DFT results

Q: What does PBEsol give for LiInAsCl [No. 187] (at the lattice parameters of LiInPCl)?
A: The density of states within about 0.2 eV of the Fermi level is 0.908 states/eV per atom and the mean Fermi velocity is 2.366 10⁵ m/s.

Task: estimate the WC result for CaCu5-type YCo5.
Answer: density of states within about 0.2 eV of the Fermi level 1.528 states/eV per atom, spin polarisation near the Fermi level -76.61 % and largest spin moment on one atom 1.449 μB
Experiment gives it an ordered moment of 1.74 μB (CaCu5 type, for Co, neutron diffraction).

Q: What does LAK give for GeSiCSn [No. 6] ((010) plane strained biaxially by -1%)?
A: The density of states within about 0.2 eV of the Fermi level is 0.286 states/eV per atom.

Q: What does TPSS give for CuSiC [F-43m]?
A: The density of states within about 0.2 eV of the Fermi level is 0.497 states/eV per atom and the mean Fermi velocity is 6.421 10⁵ m/s.

Q: What does PBEsol give for MgAgZn2 [No. 225] (under 12 GPa)?
A: The density of states within about 0.2 eV of the Fermi level is 0.201 states/eV per atom and the mean Fermi velocity is 13.16 10⁵ m/s.

Task: estimate the PBEsol result for Ti3Co5 [No. 229].
Answer: density of states within about 0.2 eV of the Fermi level 1.480 states/eV per atom, spin polarisation near the Fermi level -57.67 % and largest spin moment on one atom 0.929 μB

Task: estimate the r²SCAN result for HfIrSi2 [No. 51].
Answer: density of states within about 0.2 eV of the Fermi level 0.511 states/eV per atom

Task: estimate the r²SCAN result for NbMoPt6 [P-6m2] (-1% uniaxial strain along [0001]).
Answer: density of states within about 0.2 eV of the Fermi level 0.550 states/eV per atom, energy relative to the unstrained cell 1.748 meV/atom and uniaxial stress, positive in tension -3.429 GPa

Task: estimate the LDA result for ordered Co2Hf0.5Zr0.5Si2 [No. 123].
Answer: density of states within about 0.2 eV of the Fermi level 0.531 states/eV per atom

Task: estimate the optB88-vdW result for TaWCr2P4 [No. 38] (+6.75% shear, axes [100] and [010]).
Answer: density of states within about 0.2 eV of the Fermi level 0.444 states/eV per atom, energy relative to the unstrained cell 33.76 meV/atom and shear stress 11.31 GPa

Q: What does PBEsol give for ZnAl [R-3m]?
A: The density of states within about 0.2 eV of the Fermi level is 0.313 states/eV per atom, the mean Fermi velocity is 14.24 10⁵ m/s and the energy relative to the Cm structure is -3.70 meV/atom.

Task: estimate the PBEsol+SOC result for B2 ThP.
Answer: density of states within about 0.2 eV of the Fermi level 0.747 states/eV per atom and mean Fermi velocity 5.049 10⁵ m/s

Q: What does LDA give for AuAlTeSe [P4/nmm] (-0.5% biaxial strain in the (001) plane)?
A: The density of states within about 0.2 eV of the Fermi level is 0.238 states/eV per atom.

Q: What does r²SCAN give for ZrSe2 [No. 225] (remark: doubtful)?
A: The density of states within about 0.2 eV of the Fermi level is 0.264 states/eV per atom.

Task: estimate the PBE result for Pd3Ag3Sn2 [R-3m].
Answer: density of states within about 0.2 eV of the Fermi level 0.359 states/eV per atom

Task: estimate the rev-vdW-DF2 result for AgAlTe2 [No. 38].
Answer: density of states within about 0.2 eV of the Fermi level 0.241 states/eV per atom and mean Fermi velocity 9.087 10⁵ m/s